Calculated properties

thermal ALD of Mo on Mo(110) from Mo(CH2CHCHCH2)3, then H2, doses: 10 Pa for 2 s then 100 Pa for 10 s, with 5 s purges by a mean-field microkinetic model on rev-vdW-DF2 (worse than guessing on published processes) (remark: this model missed its lab check; the precursor already loosens a ligand as it lands; the model has no sink for the precursor's carbon, so any that stays limits growth; no growth of Mo, with solid C favoured; that may be false, as this functional puts deposition too far uphill) → net growth per cycle of molybdenum at a deposition temperature of 300 °C 0.012 atoms/nm², net growth per cycle of molybdenum at a deposition temperature of 400 °C 0.019 atoms/nm²